Calculated properties

Q: What does MACE-MPA-0+D3(BJ) (machine-learned potential) give for the (110) facet of orthorhombic LaSO in Cmce (5.4 Å thick film)?
A: The surface energy σ is 1.21 J m⁻².

Q: What does HSE06@PBE give for tetragonal Hf$_4$Sn$_2$SiGeO$_{16}$ in P$\bar{4}$m2?
A: The calculated band-gap energy is 4.79 eV.